HSE06 gives Ga2 Hg6 Se9 [P-4n2] a calculated E_gap of 0.8 eV.
r2SCAN gives the (100) surface of Ac3 Ge1 S2 [Pmma] a vacuum work function of 2.4 eV.
PBEsol predicts that C3 Cr4 N1 [P-6m2] has a mass density of 6.73 g/cm3, a formation energy ΔEcp relative to the most competing phases of -18 meV/atom and a density of states at the Fermi energy of 0.29 per eV per atom.
evGW0 gives O6 Sn1 Te2 [Pa-3] a calculated E_gap of 6.4 eV.
r2SCAN gives Cs2Na2PbSi11As10P2 [Pm] a modulus of elasticity in shear of 18 GPa and an E-modulus of 44 GPa.
r2SCAN predicts that Al1 Ga1 Mg1 [Pnma] has a ΔHf of -0.1 eV per atom.
r2SCAN+rVV10 gives Bi3 Te6 Y7 [P-31m] a modulus of elasticity in shear of 28 GPa and an E-modulus of 68 GPa.
r2SCAN predicts that YNiF5 [C2/c] has an atomic volume of 14 Å3/atom.